| formula | space group | functional | formation energy per atom [eV per atom] |
|---|---|---|---|
| PdZn7 | Fm-3m | optB86b-vdW | -0.14 |
| Y4Ti4Pb3Ge | I4mm | PET-OMat-S (machine-learned potential) | -0.41 |
| Ti3S5Se | P3m1 | rVV10 | -1.24 |
| In2Bi2Se5 | P-3m1 | rVV10 | -0.41 |